Simulation summary

Zr2CN (P4/mmm) was studied in PBEsol, where its DOS within ~0.4 eV of EF equals 0.246 states/eV per atom and its energy relative to the R-3m ordering equals -3.601 meV atom⁻¹.